Calculated properties

- LuSi [Cmcm], interstitial Si: RPBE + defect scattering theory (remark: not checked against measurements) average residual resistivity per at.% over crystal directions, dilute limit 44.3 μΩ cm per at.%
- an isolated pair of neutral S and Mo atoms, lowest electronic state found: scalar-relativistic r²SCAN energy gap between the two lowest electronic configurations found at 1.5 Å 0.23 eV, energy gap between the two lowest electronic configurations found at 1.6 Å 0.05 eV, energy gap between the two lowest electronic configurations found at 1.8 Å 0.48 eV, energy gap between the two lowest electronic configurations found at 2 Å 0.91 eV
- a-InGaZnO (In:Ga:Zn = 1:1:2), Zn atom (neighbours O at 1.97, 1.98 and 2.01 Å; nearest metal Zn at 2.74 Å; 1.86 Å from the defect) with the most spin in its sphere at an O vacancy (charge +1; the missing O was bonded to 1 In, 1 Ga and 2 Zn; nearest metals Zn at 1.9 Å, Zn at 1.9 Å, In at 2.2 Å, Ga at 2.9 Å and Ga at 3.6 Å): DFT (r2SCAN) (remark: not checked against measurements; a learned potential made the glass; it may ionize in a larger cell; the isotropic part lacks core polarization; this form is never the stable one in HSE06) A_iso(⁶⁷Zn) 241 MHz, principal ⁶⁷Zn HFCC (smallest in magnitude) 230 MHz, principal value of A(⁶⁷Zn) with the second-largest magnitude 234 MHz, principal ⁶⁷Zn HFCC (largest in magnitude) 258 MHz
- β-silicon nitride [P63/m], Ar diffusing interstitially, path: the lowest for long-range travel along one line, charge 0: DFT (r2SCAN) (remark: not checked against measurements) lowest principal value of the elastic dipole difference, saddle point minus orientation-averaged ground state (positive = expansive) -0.7 eV, middle eigenvalue of ΔP = P_saddle − ⟨P_ground state⟩, with ⟨ ⟩ the average over orientations (positive for lattice expansion) 0.2 eV, highest principal value of the activation elastic dipole tensor (saddle point minus orientation-averaged ground state, positive for expansion) 0.2 eV
- decomposition of adsorbed C2H5 to adsorbed C2H4 and adsorbed H on the nitrogen-terminated (10-11) face of ε-TaN: RPBE//rev-vdW-DF2 Ea from the adsorbed reactant 0.31 eV
- first intermediate in the aqueous cleavage of the Si-N bond of Si(NH2)3-N(SiH3)2 (a cluster model of silicon nitride) by water (helped by H2PO4⁻), 3 further explicit waters, etchant at 1 mol/L, associative path; at this point: adduct: B3LYP-D4/C-PCM d(Si–N) for the bond to the leaving group 1.762 Å, Si-O bond length (entering group) 1.855 Å, angle between the newly formed bond and the leaving-group bond 94 °
- dissociative electron ionisation of an isolated SiH2(NSi2H6) molecule into SiH(NSi2H6)⁺, atomic hydrogen and 2 outgoing electrons: B2GP-PLYP-D3(BJ)//ωB97X-D3(BJ) (remark: not checked against measurements) thermodynamic threshold (T = 0 K) 10.30 eV
- a-InGaZnO (In:Ga:Zn = 2:1:2), H atom (neighbours Ga at 1.74 Å (which has 4 O), Ga at 1.76 Å (4 O); nearest O at 2.35 and 2.40 Å) at interstitial H (charge -1; as H on metal; nearest metals Ga at 1.7 Å, Ga at 1.8 Å, In at 2.7 Å, Zn at 3.0 Å and Ga at 3.3 Å): DFT (r2SCAN) (remark: such values missed their lab check, which had only other elements; a learned potential made the glass; usually not the lowest form at this charge) nuclear quadrupole coupling constant C_Q of ²H -0.045 MHz, quadrupole asymmetry parameter η 0.84
- iridium (Ir) [Fm-3m], Pb_Ir at the (111) intrinsic stacking fault: RPBE on r²SCAN geometries (remark: not checked against measurements) E_seg at the site nearest the fault plane, negative for binding -0.269 eV
- Ta(NMe2)5 adsorbed on bare anatase TiO2(101), coverage 0.52 per nm², intact: r²SCAN+rVV10 (remark: not checked against measurements) binding energy to the surface (negative if bound) -1.50 eV
- titanium disilicide (TiSi2) [Fddd], free-standing [001] nanowire (d = 1 nm), with a the shortest axis and c the longest, 48 atoms per repeat, as Ti16Si32: RPBE on rescaled r²SCAN geometries (remark: partly reconstructed from the ideal cut; functionals differ widely on its moments) max. site magnetic moment 0.32 Bohr magnetons, minimum atomic magnetic moment m_min (negative when opposite to the largest moment) -0.01 Bohr magnetons, sum of local magnetic moments per 48-atom cell 1.55 Bohr magnetons
- the aqueous cleavage of the Ga-As bond of Ga(OH)2(H2O)-AsH2 (a cluster model of GaAs) by water, 6 further explicit waters, in pure water, hydrolysis: r²SCAN-D4/SMD//B3LYP-D4 (remark: this method missed its lab check; includes the metal's uptake of water; the metal may hold too few waters) G(reactant complex) − G(separated reactants) at 25 °C -21.4 kJ/mol, G(TS1) − G(separated reactants) for H transfer at 25 °C 46.3 kJ/mol, Gibbs free energy of the intermediate (bond intact, no new ligand other than water on the metal) relative to the separated reactants at 25 °C 2.5 kJ/mol, Gibbs free energy of the product complex relative to the separated reactants at 25 °C -16.2 kJ/mol